We ran DFT (r2SCAN) on Gd-doped wurtzite AlN with Gd on 16.7% of cation sites ((0001) growth plane, +3% biaxial strain, one quasi-random Al40Gd8N48 simulation cell, free of domain walls) (remark: the same calculation in r2SCAN+rVV10 missed its lab check) and found that its d33,eff of a clamped film along the film normal is 8.29 pm/V. When polar Pca2₁ ZrO2 containing La on 6.25% of cation sites together with compensating O-site vacancies on 1.56% of O sites (biaxially strained (-1%) (111) film, one Zr30La2O63 special quasi-random supercell, monodomain state, direction 1 the long axis and direction 3 the polar axis, with P measured from fluorite) is calculated with r2SCAN+rVV10 (remark: not checked against measurements), the d33,eff of a clamped film along the film normal is -4.96 pm/V. When polar Pca2₁ Hf0.5Zr0.5O2 containing Sr on 3.12% of cation sites together with compensating O-site vacancies on 1.56% of O sites (biaxially strained (-2%) (111) film, one Zr16Hf15SrO63 special quasi-random supercell, monodomain state, direction 1 the long axis and direction 3 the polar axis, with P measured from fluorite) is calculated with DFT (LDA) (remark: not checked against measurements), the d33,eff of a clamped film along the film normal is -3.85 pm/V. We ran DFT (PBEsol) on wurtzite AlN with B on 8.33% of the cation sites ((0001) film at +1% biaxial strain, one quasi-random Al44B4N48 cell, single domain) (remark: the same calculation in r2SCAN+rVV10 missed its lab check) and found that its d33,eff of a clamped film along the film normal is 5.15 pm/V.